DFT results

r²SCAN+rVV10 predicts that the removal of one surface atom as GeO(g) on Ge(111) whose top Ge atoms each carry one H, after 14.4 O per nm² have adsorbed (1.25 nm² surface cell) (remark: not checked against measurements; a rebuilt layer, which a real surface needn't reach; an upper bound) has an E_rem, lowest value among the sites found, any ligands sourced from the surface of 3.15 eV.